r2SCAN run on Co7Si3 (R-3m) finished: lattice mismatch strain on Si(111) (best symmetry-preserving match) = 1.4 %, area of the smallest cell lattice-matched to silicon (111) to within 2% = 13 Å², lattice mismatch strain with Si(111) for the best simple match that retains symmetry = 1.4 %, strain ε at the optimal simple lattice match with Si(111) = 1.4 %
r2SCAN run on ZnYAsO (R-3m) finished: lattice mismatch strain on Si(111) (best symmetry-preserving match) = 2.6 %, area of the smallest cell lattice-matched to silicon (111) to within 2% = 167 Å², lattice mismatch strain with Si(111) for the best simple match that retains symmetry = 2.6 %, strain ε at the optimal simple lattice match with Si(111) = 2.6 %
r2SCAN run on Sr3MoON3F (R3m) finished: lattice mismatch strain on Si(111) (best symmetry-preserving match) = 0.5 %, area of the smallest cell lattice-matched to silicon (111) to within 2% = 51 Å², lattice mismatch strain with Si(111) for the best simple match that retains symmetry = 0.5 %, strain ε at the optimal simple lattice match with Si(111) = 0.5 %
r2SCAN run on Co5Si2 (R-3m) finished: lattice mismatch strain on Si(111) (best symmetry-preserving match) = 1.5 %, area of the smallest cell lattice-matched to silicon (111) to within 2% = 13 Å², lattice mismatch strain with Si(111) for the best simple match that retains symmetry = 1.5 %, strain ε at the optimal simple lattice match with Si(111) = 1.5 %